| compound | case | functional | remark | result |
|---|---|---|---|---|
| conversion of the ring species cyclo[C(CHCH)CCHCHCH]* to cyclo[C(CCH)CCHCHCH]* with release of H* onto Rh(211) | - | optB88-vdW//rev-vdW-DF2 | not checked against measurements | reaction energy (each species adsorbed separately) -0.14 eV |
| Ir(111) surface reaction step IrCl(CO)3(s) + AlH3(s) → Ir(CO)3(s) + AlH3Cl(s), with (s) denoting an adsorbed surface species | - | RPBE//rev-vdW-DF2 | this method puts whole depositions too far uphill; a bond is so stretched that an adsorbate may be little more than its pieces | reaction energy (each species adsorbed separately) -1.72 eV |
| CH3CN* + O* -> CH2CN* + OH* on Mo (110) | - | rev-vdW-DF2 | not checked against measurements | reaction energy (each species adsorbed separately) 1.34 eV |
| hydroxylated m-ZrO2(-111) with 4.5 bridging OH/nm² | reaction C3H9OSi* + H2O → C3H10OSi + OH* at a full inhibitor layer of (dimethylamino)trimethylsilane (bound by SiMe3(NMe2) + H* → SiC3H9* + C2H7N; 3.0 per nm²), 1.33 nm² periodic slab model | ωB97M-V//r2SCAN+rVV10 | r2SCAN+rVV10 missed its lab check on layers' densities and losses | reaction energy (from the separated reactants to the adsorbed products) -0.07 eV; reaction energy (from the separated reactants to the separated products) 0.86 eV; desorption energy of the gaseous product 0.93 eV |
| clean Ru(0001) surface | reaction [C5H14NSi]* + Hf(MeCp)2Me(OMe) → Me* + [C5H14NSi]Hf(MeCp)2(OMe)* (Hf(MeCp)2Me(OMe) = methoxo(methyl)bis(methylcyclopentadienyl)hafnium) at a full inhibitor layer of (dimethylamino)trimethylsilane (bound by SiMe3(NMe2) → SiC5H14N* + ½ H2; 1.9 per nm²), 1.57 nm² periodic slab model | r2SCAN+rVV10 | not checked against measurements | reaction energy (from the separated reactants to the adsorbed products) 0.37 eV |
| reaction Al(CH3CH(CH2)CH3)I2* → AlI2* + CH3CH(CH2)CH3* on Al-terminated θ-CuAl2(001) | - | RPBE//rev-vdW-DF2 | this method puts whole depositions too far uphill | reaction energy (each species adsorbed separately) 0.08 eV |
| SiFI3(ads) → SiFI2(ads) + I(ads) on Si-terminated tetragonal WSi2(112) | - | optB88-vdW//rev-vdW-DF2 | not checked against measurements; the surface itself rearranges | reaction energy (each species adsorbed separately) -1.56 eV |
| amorphous InGaZnO4 with 6.9 OH per nm² | reaction [C4H9S]* + HfCl4 → Cl* + [C4H9S]HfCl3 at a full inhibitor layer of butanethiol (bound by BuSH + OH* → C4H9S* + H2O; 5.2 per nm²), 1.16 nm² cell | r2SCAN+rVV10 | not checked against measurements; one patch of a glass that a learned potential made; the separated products may be too high; the slab has a lower form | reaction energy (from the separated reactants to the separated products) 0.36 eV |
| clean Co(0001) surface | reaction [C6H5N]H* + MoO2Cl2 → [C6H5N]MoOCl2(OH)* at a full inhibitor layer of aniline (bound by aniline → C6H6N* + ½ H2; 2.0 per nm²), less one molecule per cell,, 1.47 nm² periodic slab model | optB88-vdW//r2SCAN+rVV10 | not checked against measurements; other bonds change too | reaction energy (from the separated reactants to the adsorbed products) -2.95 eV |
| reaction Mo(N(CH3)2)2(NH2)* → Mo(N(CH3)2)(NH2)* + N(CH3)2* on Mo/N-terminated β-Mo2N(001) | - | r2SCAN+rVV10//rev-vdW-DF2 | this method puts whole depositions too far uphill | reaction energy (each species adsorbed separately) -0.16 eV |
| loss of one H atom from adsorbed BH2Cl to the W(110) surface, leaving BHCl* and H* | - | RPBE//rev-vdW-DF2 | not checked against measurements | reaction energy (each species adsorbed separately) -0.14 eV |
| splitting of surface-bound SiClF3 into surface-bound SiClF2 and one fluorine adatom on the nickel/silicon-terminated (010) face of NiSi (b the shortest axis, c the longest) | - | rev-vdW-DF2 | not checked against measurements | reaction energy (each species adsorbed separately) -0.86 eV |
| amorphous Ta2O5 with 4.7 OH per nm² | reaction O-H* + Mo(NtBu)2(NMe2)2 → O-Mo(NtBu)2(NMe2)* + HNMe2 (Mo(NtBu)2(NMe2)2 = bis(tert-butylimido)bis(dimethylamido)molybdenum), 1.27 nm² cell | r2SCAN+rVV10 | not checked against measurements; one patch of a glass that a learned potential made; the slab has a lower form | reaction energy (from the separated reactants to the adsorbed products) -2.36 eV; reaction energy (from the separated reactants to the separated products) -1.38 eV; desorption energy of the gaseous product 0.98 eV |
| a-MoO3 surface (4.1 OH nm⁻²) representing the native oxide of molybdenum | reaction O-H* + SiMe3(NMe2) → O-SiMe3* + HNMe2 (SiMe3(NMe2) = (dimethylamino)trimethylsilane), 1.46 nm² periodic slab model | optB88-vdW//r2SCAN+rVV10 | not checked against measurements; one patch of a glass that a learned potential made | reaction energy (from the separated reactants to the separated products) -1.09 eV |
| a-Si3N4 slab terminated by NH2 (4.3 nm⁻²) and NH (4.3 nm⁻²) | reaction N-H* + MoO2Cl2 → N-MoO2Cl* + HCl at a full inhibitor layer of 1,2,4-triazole (bound by triazole + NH2* → C2H2N3* + NH3; 3.4 per nm²), 1.16 nm² periodic slab model | r2SCAN+rVV10 | not checked against measurements; its edge-sharing tetrahedra may be unusually reactive; one patch of a glass that a learned potential made; other bonds change too; the slab has a lower form | reaction energy (from the separated reactants to the adsorbed products) -0.20 eV; reaction energy (from the separated reactants to the separated products) 0.65 eV |
| 4H-SiC(0001) with H on all other sites | reaction CH3* → CH2* + H* (decomposition of an adsorbed fragment; the group's H moves to a surface Si atom that is two bonds from its site) at two neighbouring top atoms (Si-CH3 and bare Si), 0.98 nm² simulation cell | rev-vdW-DF2//r2SCAN+rVV10 | not checked against measurements | reaction energy 0.65 eV |
| bare TiN(100) | reaction MoF6 → MoF6* (between the inhibitors) at a full inhibitor layer of butanethiol (bound by BuSH → C4H9S* + ½ H2; 5.6 per nm²), less one molecule per cell,, 1.78 nm² cell | optB88-vdW//r2SCAN+rVV10 | not checked against measurements; the inhibitors move aside, over an unknown barrier; the reference layer relaxed to a lower form | reaction energy (from the separated reactants to the adsorbed products) -2.96 eV |
| clean Cu(111) surface | reaction Hf(NO3)4 → HfN4O12* (with its ring open) at a full inhibitor layer of acetic acid (bound by AcOH → C2H3O2* + ½ H2; 6.7 per nm²), less one molecule per cell,, 1.48 nm² periodic slab model | r2SCAN+rVV10 | not checked against measurements; the inhibitors move aside, over an unknown barrier | reaction energy (from the separated reactants to the adsorbed products) -2.32 eV |
| reaction Pt(MeCp)* → Pt* + (MeCp)* on Si-terminated PtSi(011) (axes b < a < c) | - | rev-vdW-DF2 | this method puts whole depositions too far uphill | reaction energy (each species adsorbed separately) 0.35 eV |
| (111) surface of silicon with one F atop every top-layer Si atom | etch step (*Si)3SiF + H(g) → (*Si)2SiHF + *Si• (H• breaking the Si-Si back bond), in-plane supercell area: 1.15 nm2 | RPBE//r2SCAN+rVV10 | not checked against measurements; its electronic state is in doubt | reaction energy (from the separated reactants to the product) -0.78 eV |
| bare Pt(111) | reaction EtOH → C2H5O* + H* (by C-H scission; EtOH = ethanol), 1.07 nm² cell | r2SCAN+rVV10 | not checked against measurements; its electronic state is in doubt | reaction energy (from the separated reactants to the adsorbed products, with the surface annealed) -1.23 eV |
| the reaction cyclo[CH(SiCl)CHCHCHCH]* → (Cp)* + SiCl* on Si/Ti-terminated C54-TiSi2(131) (axes a < b < c) | - | optB88-vdW//rev-vdW-DF2 | not checked against measurements | reaction energy (each species adsorbed separately) -1.04 eV |
| bond-switching model of amorphous SiO2 at normal density | reaction Si-O + H2O → Si-OH + H-O of one molecule with one Si-O bond, attack at the Si of one SiO4 unit, 1.62 Å bond taken as typical, leaving O shared by 2 Si with a bridging angle of 157° | rev-vdW-DF2 on r2SCAN+rVV10 geometries | the same calculation in r2SCAN+rVV10 missed its lab check on reaction energies; the glass is a bond-switching model | reaction energy (from the free gas and the empty glass, negative if favourable) 0.49 eV |
| fluorinated (0001)-oriented alpha-phase Al2O3, fluorine areal density 15.3×10¹⁴ cm⁻² | ligand transfer F* + NbCl5 → Cl* + NbFCl4, which hands Cl to a top Al atom (originally bonded to 3 O and 3 F), in-plane supercell area: 1.37 nm2 | r2SCAN+rVV10 | not checked against measurements; a surface atom is also pulled from its site; the product has a lower form | reaction energy (from the separated reactants to the separated products) 2.62 eV |